DFT results

1. Mg2Cd8S6Te3Se in Pm, No. 6: revM06 (remark: doubtful: it includes the strain energy of another functional's geometry) enthalpy of mixing ΔH_mix from the R3m end members MgCd4S3Se2 and MgCd4S3Te2 5.121 meV per atom
2. Mg2Cd8S6TeSe3 in Pm, No. 6: HSE enthalpy of mixing ΔH_mix from the R3m end members MgCd4S3Se2 and MgCd4S3Te2 4.740 meV per atom